Computed values

Calculations on the etch step (*NH)2(*O)Si(OH) + H2O(g) + H2O(g) → (*NH)2Si(OH)2 + *OH + H2O(g) (H2O breaking the Si-O back bond, with a second H2O as the proton's relay) on amorphous Si₂N₂O terminated with 1.7 NH₂, 3.4 OH and 3.4 NH groups per nm² (at the Si that starts bonded to O at 1.62, O at 1.66, N at 1.70 and N at 1.73 Å, whose 1.66 Å bond breaks, 1.18 nm² cell) with r²SCAN+rVV10 (remark: one patch of a glass that a learned potential made; one site of one small amorphous model; the surface is metastable, as it has a lower form) yield a Si-O distance at the transition state (a bond that the reaction forms) of 1.72 Å, an O-H distance at the TS (shorter of the two bonds formed) of 1.11 angstrom, a transition-state O-H distance, longer of the two bonds made of 1.75 angstrom, a transition-state O-H bond length, shorter of the two bonds broken of 1.02 angstrom, a transition-state O-H bond length, longer of the two bonds broken of 1.32 angstrom and a scissile Si–O bond length in the transition structure of 2.17 angstrom.